Q: What does r2SCAN give for FeMoCr (space group Cmmm, No. 65) (remark: doubtful: the cell and its end members may not have kept one structure)?
A: The E$_{mix}$ (ref. Cr$_2$Fe and Mo$_2$Fe, both Fmmm) is -108.1 meV per atom.